## YHfAg4 (space group Cmmm)
hybrid DFT (HSE06) results
N(E) within ~0.2 eV of EF: 0.227 states/eV per atom

## CoGaGe (space group F-43m, No. 216)
HISS results
N(E) within ~0.2 eV of EF: 0.399 states/eV per atom
Fermi-surface average of vF: 9.502 10⁵ m/s

## Mg2CoSn (space group P63/mmc, No. 194)
r2SCAN+rVV10 results
N(E) within ~0.2 eV of EF: 0.549 states/eV per atom

## CaLaNiCu (space group Amm2, No. 38)
hybrid DFT (HSE06) results
N(E) within ~0.2 eV of EF: 0.594 states/eV per atom
Fermi-surface average of vF: 3.983 10⁵ m/s

## ScZrRuCu (space group P4mm, No. 99)
DFT (LDA) results
N(E) within ~0.2 eV of EF: 0.807 states/eV per atom

## ScCu2 (space group P6/mmm, No. 191)
hybrid DFT (HSE06) results
N(E) within ~0.2 eV of EF: 0.528 states/eV per atom
Fermi-surface average of vF: 5.772 10⁵ m/s

## SrAgLiSi2 (space group I-4m2), on the lattice of SrAgCuSi2
r2SCAN+SOC results
N(E) within ~0.2 eV of EF: 0.335 states/eV per atom

## Ir2InGa (space group P4/mmm, No. 123)
DFT (PBEsol) results
N(E) within ~0.2 eV of EF: 0.331 states/eV per atom
Fermi-surface average of vF: 7.253 10⁵ m/s
Voigt–Reuss–Hill shear modulus: 79.16 GPa
aggregate Young's modulus Y (VRH): 211.9 GPa
C11: 357.1 GPa
C12: 120.6 GPa